Calculated properties

BaNiCu<sub>2</sub> (R-3m, no. 166)
functional: LDA
electronic DOS in a window of about ±0.2 eV centered on the Fermi energy: 0.575 states/eV per atom
mean Fermi velocity ⟨v<sub>F</sub>⟩: 4.457 10⁵ m/s

GeSnC (P-3m1)
functional: rev-vdW-DF2
electronic DOS in a window of about ±0.2 eV centered on the Fermi energy: 0.146 states/eV per atom